[Stillinger-Weber (force field)] monoclinic Hg4Zn4S5Se3 in Cm, [100] axis strained uniaxially by +3%: energy difference ΔE with respect to the unstrained lattice = 4.635 meV per atom, applied uniaxial stress (σ > 0 for tension) = 2.155 GPa
[PBE] rhombohedral ordered Cd0.5Zn0.5O in R3m, +2% biaxial strain in (0001), no Poisson relaxation: energy difference ΔE with respect to the unstrained lattice = 7.183 meV per atom, mean in-plane stress (negative in compression) = 4.006 GPa
[MACE-MPA-0 (machine-learned potential)] CaMgAsI in Pmm2, +1% biaxial strain in the (001) plane: energy difference ΔE with respect to the unstrained lattice = 0.717 meV per atom, mean in-plane stress (negative in compression) = 0.307 GPa
[PBE] Sn2GeSi3N8 in Pm, +2.4% uniaxial strain along [001]: energy difference ΔE with respect to the unstrained lattice = 3.212 meV per atom, applied uniaxial stress (σ > 0 for tension) = 3.601 GPa
[PET-OMat-S (machine-learned potential)] orthorhombic NaMnAsO4 in Pnma, [010], [100] shear strain component = +2.4% (remark: not the ground state): energy difference ΔE with respect to the unstrained lattice = 0.911 meV per atom, τ_shear = 0.906 GPa
[SevenNet-0 (machine-learned potential)] Si4GeC2Sn in Pm, +3% biaxial strain in the (100) plane: energy difference ΔE with respect to the unstrained lattice = 12.30 meV per atom, mean in-plane stress (negative in compression) = 3.906 GPa
[PET-OMAD-S (machine-learned potential)] C54 TiSi2, +0.75% biaxial strain parallel to (001): energy difference ΔE with respect to the unstrained lattice = 1.352 meV per atom, mean in-plane stress (negative in compression) = 2.088 GPa
[PET-OMat-S (machine-learned potential)] cubic perovskite KNiF3 in Pm-3m, [110] axis strained uniaxially by +2.4%: energy difference ΔE with respect to the unstrained lattice = 2.246 meV per atom, applied uniaxial stress (σ > 0 for tension) = 2.246 GPa
[PET-MAD-S 1.6 (machine-learned potential)] alpha-quartz SiO2 in P3221, +2.4% biaxial strain in the (0001) plane: energy difference ΔE with respect to the unstrained lattice = 4.040 meV per atom, mean in-plane stress (negative in compression) = 2.095 GPa
[GFN1-xTB (tight binding)] trigonal ordered Sn0.25Si0.75 in P-3m1, -0.5% biaxial strain parallel to (10-10): energy difference ΔE with respect to the unstrained lattice = 0.494 meV per atom, mean in-plane stress (negative in compression) = -0.676 GPa
[EAM (force field)] Ag2Cu2Al in R3m, +0.8% biaxial strain in the (0001) plane: energy difference ΔE with respect to the unstrained lattice = 1.067 meV per atom, mean in-plane stress (negative in compression) = 1.391 GPa
[MACE-MPA-0 (machine-learned potential)] monoclinic TaMo5N6 in C2/m, +2% biaxial strain parallel to (001): energy difference ΔE with respect to the unstrained lattice = 16.79 meV per atom, mean in-plane stress (negative in compression) = 12.44 GPa
[PBE+D3] 4H-SiC, [1-100] axis strained uniaxially by +1.6%: energy difference ΔE with respect to the unstrained lattice = 3.936 meV per atom, applied uniaxial stress (σ > 0 for tension) = 7.532 GPa
[PET-OMat-S (machine-learned potential)] C15 TaV2, [111] axis strained uniaxially by +0.8%: energy difference ΔE with respect to the unstrained lattice = 0.299 meV per atom, applied uniaxial stress (σ > 0 for tension) = 0.773 GPa
[MACE-MPA-0 (machine-learned potential)] orthorhombic TaNbO5 in Pmn21, +1% strain along [010], no Poisson relaxation: energy difference ΔE with respect to the unstrained lattice = 0.999 meV per atom, applied uniaxial stress (σ > 0 for tension) = 2.124 GPa
[SevenNet-0 (machine-learned potential)] 2H-Ag, -0.75% biaxial strain parallel to (11-20): energy difference ΔE with respect to the unstrained lattice = 0.544 meV per atom, mean in-plane stress (negative in compression) = -0.640 GPa
[SevenNet-0 (machine-learned potential)] orthorhombic ordered Ga0.8Al0.2As in Imm2, -2.25% strain along [100], no Poisson relaxation: energy difference ΔE with respect to the unstrained lattice = 3.875 meV per atom, applied uniaxial stress (σ > 0 for tension) = -2.360 GPa
[PET-MAD-S 1.6+D3(BJ) (machine-learned potential)] tetragonal Cs2LiInCl6 in P4/mmm, +3.6% strain along [110], no Poisson relaxation: energy difference ΔE with respect to the unstrained lattice = 5.451 meV per atom, applied uniaxial stress (σ > 0 for tension) = 1.656 GPa
[CHGNet 0.3.0+D3(BJ) (machine-learned potential)] rhombohedral BiAlO3 in R3c, -2% biaxial strain in the (0001) plane: energy difference ΔE with respect to the unstrained lattice = 6.507 meV per atom, mean in-plane stress (negative in compression) = -5.132 GPa
[PET-MAD-S 1.6 (machine-learned potential)] rhombohedral ordered Hg0.5Zn0.5Te in R3m, +1.2% biaxial strain parallel to (0001): energy difference ΔE with respect to the unstrained lattice = 2.113 meV per atom, mean in-plane stress (negative in compression) = 0.886 GPa
[PBEsol] PtNiGe2 in Pmc21, +1.2% biaxial strain in the (001) plane (remark: doubtful): energy difference ΔE with respect to the unstrained lattice = 2.633 meV per atom
[MACE-MPA-0 (machine-learned potential)] tetragonal ordered Ta0.5Nb0.5Co3 in P4/mmm, +2.4% strain along [001], no Poisson relaxation: energy difference ΔE with respect to the unstrained lattice = 7.441 meV per atom, applied uniaxial stress (σ > 0 for tension) = 7.983 GPa
[PET-MAD-S 1.6 (machine-learned potential)] orthorhombic Ni2AuSn in Cmcm, [100] axis strained uniaxially by +2.4%: energy difference ΔE with respect to the unstrained lattice = 0.570 meV per atom, applied uniaxial stress (σ > 0 for tension) = 0.495 GPa
[EAM (force field)] WMo in Ama2, +3.6% biaxial strain in the (010) plane: energy difference ΔE with respect to the unstrained lattice = 58.41 meV per atom, mean in-plane stress (negative in compression) = 15.38 GPa